DFT results

formula & case & method & remark & difference in gas-referenced transition-state energy between the covered and clean surfaces (covered − clean) [eV] \\
\hline
surface reaction SiH$_3$Cl(ads) → SiH$_3$(ads) + Cl(ads) on Co/Si-terminated CoSi(100) with 13.7 Si adatoms per nm² & 1.17 nm² cell & rev-vdW-DF2 & this method missed its lab check on clean surfaces' barriers; it binds differently on the clean surface & 1.42 \\
elementary step MoCl$_5$* → MoCl$_4$* + Cl* on CO-covered Mo(110) with 5.3 preadsorbed CO per nm² & 1.12 nm² cell & rev-vdW-DF2 & this method missed its lab check on clean surfaces' barriers; the clean surface's value is doubtful & 0.81 \\
reaction Ru(Me-amd)2(CO)2* → Ru(Me-amd)2(CO)* + CO* on Ru(10-15) precovered with 11.8 H per nm² & 1.69 nm² cell, Me-amd: N,N'-dimethylacetamidinate & r²SCAN+rVV10//rev-vdW-DF2 & the same calculation in rev-vdW-DF2 missed its lab check on clean surfaces' barriers; DFT didn't follow the whole path & 1.37 \\
the reaction IrCp(CO)2* → Ir(CO)2* + (Cp)* on Ir(211) precovered with 7.7 NH per nm² & 1.82 nm² cell & rev-vdW-DF2 & this method missed its lab check on clean surfaces' barriers; the barrier may be too high, as the path starts above the reactants' lowest state; the clean surface's value is doubtful & 2.65 \\
Al(CH$_3$)$_2$Cl* → Al(CH$_3$)$_2$* + Cl* step on a NiAl(110) slab with Al/Ni termination and 2.4 acac per nm² already adsorbed & 1.64 nm² cell, acac: acetylacetonate & r²SCAN+rVV10//rev-vdW-DF2 & the same calculation in rev-vdW-DF2 missed its lab check on clean surfaces' barriers; the saddle has no imaginary mode on a rigid slab; the clean surface's cell may differ in width & -0.07 \\
the reaction RuCl4* + H* → RuCl3* + HCl* on Ru/Si-terminated CsCl-type RuSi(110) precovered with 12.3 H per nm² & 0.97 nm² cell & optB88-vdW//rev-vdW-DF2 & the same calculation in rev-vdW-DF2 missed its lab check on clean surfaces' barriers; the clean surface's value is doubtful & 2.02 \\
reaction Ni(CH2CHCH2)(Cp)* → Ni(CH2CHCH)(Cp)* + H* on Ni-terminated δ-Ni2Si(100) (axes b < a < c) precovered with 3.8 Cl per nm² & 1.05 nm² cell & rev-vdW-DF2 & this method missed its lab check on clean surfaces' barriers; the barrier may be too high, as the path starts above the reactants' lowest state; the layer rearranges into a higher form than its reference, and a lower one may exist; it binds differently on the clean surface & 0.99 \\
Si$_3$H$_8$(ads) → SiH$_3$SiH$_2$SiH$_2$(ads) + H(ads) on RhSi(011) (MnP structure, b < a < c), Si termination, Si precoverage 12.6 nm⁻² & 1.58 nm² cell & r²SCAN+rVV10//rev-vdW-DF2 & the same calculation in rev-vdW-DF2 missed its lab check on clean surfaces' barriers; the search may have missed a lower arrangement of the layer; the clean surface was searched harder than the layer; it binds differently on the clean surface & 1.04 \\
Nb(CH$_3$)$_3$Cl$_2$* → Nb(CH$_2$)(CH$_3$)$_2$Cl$_2$* + H* on I-precovered, Si-terminated NbSi$_2$(10-12) (5.2 I/nm²) & 1.53 nm² cell & rev-vdW-DF2 & this method missed its lab check on clean surfaces' barriers; it binds differently on the clean surface & 1.88 \\
dissociation of adsorbed RhCl(PF3)2 into adsorbed Rh(PF3)2 and Cl on Al-precovered Rh(211) (5.6 Al atoms per nm²) & simulation cell of 1.78 nm² in the surface plane & rev-vdW-DF2 & this method missed its lab check on clean surfaces' barriers; the clean surface's value is doubtful & 0.29 \\
TiI4* + H* → TiI3* + HI* on Al-terminated Al3Ti(110) with a H precoverage of 17.1 per nm² & simulation cell of 1.4 nm² in the surface plane & optB88-vdW//rev-vdW-DF2 & the same calculation in rev-vdW-DF2 missed its lab check on clean surfaces' barriers; the surface itself rearranges; the layer rearranges into a higher form than its reference, and a lower one may exist; close to its periodic image, so may depend on the cell's size; the search may have missed a lower arrangement of the layer; the clean surface's value is doubtful & 0.60 \\
the reaction TaI5* → TaI4* + I* on Si-terminated TaSi2(10-12) precovered with 6.5 CH3 per nm² & 1.53 nm² cell & rev-vdW-DF2 & this method missed its lab check on clean surfaces' barriers; the surface itself rearranges; the clean surface was searched harder than the layer; it binds differently on the clean surface; the clean surface's value is doubtful & 2.04 \\
elementary step SiH$_2$Cl$_2$* → SiHCl$_2$* + H* on the Ir-precovered (19.1 per nm²) Si-terminated IrSi(011) surface, axes b < a < c & 1.57 nm² cell & rev-vdW-DF2 & this method missed its lab check on clean surfaces' barriers; the saddle is mainly another motion than the bond's breaking; the clean surface's value is doubtful & -0.24 \\
reaction Ru(Me-amd)2(CO)2* → Ru(Me-amd)(CO)2* + Me-amd* on Al-terminated RuAl(100) precovered with 14.9 Al per nm² & 1.61 nm² cell, Me-amd: N,N'-dimethylacetamidinate & RPBE//rev-vdW-DF2 & the surface itself rearranges; the layer is metastable; the clean surface was searched harder than the layer; DFT didn't follow the whole path; it binds differently on the clean surface; the clean surface's value is doubtful & 0.93 \\
the reaction Ti(N(CH3)2)4* → Ti(CH3NCH2)(N(CH3)2)3* + H* on Si-terminated C54-TiSi2(111) precovered with 8.8 Si per nm² & 1.82 nm² cell & optB88-vdW//rev-vdW-DF2 & the same calculation in rev-vdW-DF2 missed its lab check on clean surfaces' barriers; the search may have missed a lower arrangement of the layer; the clean surface was searched harder than the layer; it binds differently on the clean surface & 0.03 \\
elementary step SiH$_3$N(CH$_3$)$_2$* → N(CH$_3$)$_2$* + SiH$_3$* on the Si-terminated tetragonal MoSi$_2$(112) slab bearing 1.8 C$_6$H$_6$ species per nm² & 1.65 nm² cell & r²SCAN+rVV10//rev-vdW-DF2 & the same calculation in rev-vdW-DF2 missed its lab check on clean surfaces' barriers; the barrier may be too high, as the path starts above the reactants' lowest state; the surface itself rearranges; the clean surface's cell may differ in width & 1.15 \\